Computed values

Cu₃PSe₂S₂ in Pmn2₁ by HSE → high-frequency dielectric constant 7.97, refr. index 2.82, double refraction 0.134, reflectivity below the band gap 0.227, α_el 25.0 Å³ per formula unit
rubidium magnesium chloride in P6₃/mmc by HSE → high-frequency dielectric constant 2.65, refr. index 1.63, double refraction 0.006, reflectivity below the band gap 0.057, α_el 10.7 Å³ per formula unit
Sr₂CuO₂F₂ in I4/mmm by PBEsol+U → high-frequency dielectric constant 5.91, ionic contribution to the dielectric constant 6.29, refr. index 2.43, double refraction 1.000, reflectivity below the band gap 0.174, α_el 14.7 Å³ per formula unit
Ni(HSeO3)2·4H2O in C2/c by r²SCAN+U+rVV10 and HSE06 → high-frequency dielectric constant 2.53, ionic contribution to the dielectric constant 3.06, refr. index 1.59, double refraction 0.094, reflectivity below the band gap 0.052, α_el 18.8 Å³ per formula unit
Mg₈Mn₃O₁₁ in R-3m by HSE → high-frequency dielectric constant 3.38, refr. index 1.84, double refraction 0.017, reflectivity below the band gap 0.087, α_el 22.7 Å³ per formula unit
K₂Au₂SnS₄ in P-1 by HSE → high-frequency dielectric constant 4.49, refr. index 2.12, double refraction 0.196, reflectivity below the band gap 0.129, α_el 30.5 Å³ per formula unit
In2Se5 in C2/m by r²SCAN and r²SCAN+rVV10 (remark: has imaginary modes) → high-frequency dielectric constant 9.37, refr. index 3.06, double refraction 1.058, reflectivity below the band gap 0.257, α_el 33.5 Å³ per formula unit, highest infrared-active longitudinal optical mode frequency 258 1/cm
ZrP2O7 in Pnnm by HSE → high-frequency dielectric constant 2.56, refr. index 1.60, double refraction 0.024, reflectivity below the band gap 0.053, α_el 12.8 Å³ per formula unit
Ba3GdInS6 in R-3c by HSE → high-frequency dielectric constant 5.27, refr. index 2.30, double refraction 0.116, reflectivity below the band gap 0.155, α_el 41.1 Å³ per formula unit
CaScMo2O8 in I-4 by HSE → high-frequency dielectric constant 4.61, refr. index 2.15, double refraction 0.047, reflectivity below the band gap 0.133, α_el 18.5 Å³ per formula unit
HgZnO₂ in R-3m by HSE → high-frequency dielectric constant 5.40, refr. index 2.32, double refraction 0.341, reflectivity below the band gap 0.159, α_el 7.64 Å³ per formula unit
Bi4Te5S in Cm by r²SCAN and r²SCAN+rVV10 → high-frequency dielectric constant 22.2, ionic contribution to the dielectric constant 60.0, refr. index 4.72, double refraction 1.000, reflectivity below the band gap 0.423, α_el 70.3 Å³ per formula unit